DFT results

1. Mg3Zn5Se4Te4 (Pm), neutral Te vacancy (site 2 of 4), 32-atom cell: HSE06 mean radial shift ⟨Δr⟩ of the defect's first neighbours (negative if inward) -0.205 Å, largest host-atom relaxation distance 0.994 Å
2. monoclinic As4In2Sr3 (#12): MS1 CBM effective mass 0.35 m₀
3. cubic LaO6OsRa2 (#225), neutral V_Ra, cell size N_atoms = 30: PBEsol (remark: not the ground state; doubtful: the cell isn't fully relaxed) DOS within ~0.4 eV of EF 0.406 states/eV per atom, spin polarisation in the vicinity of the Fermi level 49.15 %, net μ_spin per cell 6.448 μ_B, max. atomic spin moment ms 1.134 μ_B
4. rhombohedral ordered FeSi0.25Ge0.75 (#146): PBEsol+DMFT max. long-lived d moment (PM state) 0.678 μ_B, max. instantaneous d moment 1.801 μ_B
5. tetragonal AgAuZr2 (#99), (110) surface plane, 4.9 Å slab: HSE06 DOS within ~0.2 eV of EF 0.808 states/eV per atom
6. triclinic Cs4SSeTe4Tl4 (#2): optB88-vdW calculated energy band gap 0.0 eV
7. Hf2Zr2Nb3N7 (C2/m): TM DOS within ~0.4 eV of EF 0.363 states/eV per atom
8. tetragonal Ag2SrTe2 (#139), neutral Ag_Sr, cell size N_atoms = 25: r2SCAN mean radial shift ⟨Δr⟩ of the defect's first neighbours (negative if inward) -0.026 Å, largest host-atom relaxation distance 0.137 Å